Simulation summary

| formula | symmetry | system | functional | Fermi-level DOS per atom [states/(eV atom)] |
|---|---|---|---|---|
| TiSi$_{2}$ | Cmcm, #63 | freestanding 0.8-nm-thick (110)-oriented thin film, 14-layer slab, Si-terminated on both sides, outermost Si–Si interlayer spacing 0.40 Å before relaxation | r2SCAN | 0.554 |
| Rh | Fm-3m, cubic | randomly distributed substitutional Cl on Rh sites, c = 2.9/100 per lattice site | LDA on PBEsol geometries | 1.2 |